Sr5MgN2Sb2 (I4/mmm) was studied in HSE06, where its calculated band gap equals 0.61 eV.
rhombohedral SrCaNBr (R3m, #160) was studied in RS-DDH, where its calculated band gap equals 3.60 eV.
When Mg3La (Fm-3m) is measured, the band gap is 0 eV (a metal, no gap). Within HSE06, Mg3La (Fm-3m) is found to have a calculated band gap of 0.00 eV.
TaNb2Si2C5 (P3m1) was studied in HSE06, where its calculated band gap equals 0.00 eV.
InGaPSb (P3m1) (-1% biaxial strain in the (0001) plane) was studied in PBEsol+SOC, where its calculated band gap equals 0.00 eV.
orthorhombic Zr₂CoIr₃In₂ (C222, #21) was studied in HSEsol, where its calculated band gap equals 0.00 eV.
orthorhombic WTaMo₄ (Cmmm, #65) was studied in HSE12s, where its calculated band gap equals 0.00 eV.
As measured, Na3Sb (hexagonal, Na3As type, P63/mmc) has a band gap of 1.1 eV (n-type). Within N12-SX, cubic Na₃Sb (+2.25% biaxial (001) strain at constant perpendicular cell length) is found to have a calculated band gap of 0.71 eV.